Computed values

dication [Co(NH3)4(OH)(H2O)]²⁺ in water, octahedral, spin multiplicity 1 by B3LYP-D4/C-PCM with 12 explicit outer waters => mean bond length from Co to ammonia 1.963 Å, mean bond length from Co to hydroxide 1.909 Å, mean bond length from Co to water 1.985 Å, number of hydrogen bonds donated to the outer waters 9, number of hydrogen bonds accepted from the outer waters 2
dication [Co(NH3)3(OH)(H2O)2]²⁺ in water, octahedral, spin multiplicity 1 by B3LYP-D4/C-PCM with 12 explicit outer waters => mean bond length from Co to ammonia 1.948 Å, mean bond length from Co to hydroxide 1.920 Å, mean bond length from Co to water 1.978 Å, number of hydrogen bonds donated to the outer waters 10, number of hydrogen bonds accepted from the outer waters 3
aqueous [Co(NH3)3(H2O)3]²⁺, octahedral, quartet by B3LYP-D4/C-PCM with 12 explicit outer waters => mean bond length from Co to ammonia 2.159 Å, mean bond length from Co to water 2.185 Å, number of hydrogen bonds donated to the outer waters 9, number of hydrogen bonds accepted from the outer waters 3
[Co(NH3)(OH)(H2O)4]⁺(aq), octahedral quartet, three unpaired electrons by B3LYP-D4/C-PCM with 12 explicit outer waters (remark: a structure keeps a stray imaginary mode) => mean bond length from Co to ammonia 2.142 Å, mean bond length from Co to hydroxide 2.034 Å, mean bond length from Co to water 2.199 Å, number of hydrogen bonds donated to the outer waters 10, number of hydrogen bonds accepted from the outer waters 5
aqueous [Co(NH3)(H2O)5]²⁺, octahedral, quartet by B3LYP-D4/C-PCM with 12 explicit outer waters => mean bond length from Co to ammonia 2.127 Å, mean bond length from Co to water 2.156 Å, number of hydrogen bonds donated to the outer waters 11, number of hydrogen bonds accepted from the outer waters 4
dication [Co(NH3)5(H2O)]²⁺ in water, octahedral quartet, three unpaired electrons by B3LYP-D4/C-PCM with 12 explicit outer waters => mean bond length from Co to ammonia 2.185 Å, mean bond length from Co to water 2.242 Å, number of hydrogen bonds donated to the outer waters 7, number of hydrogen bonds accepted from the outer waters 1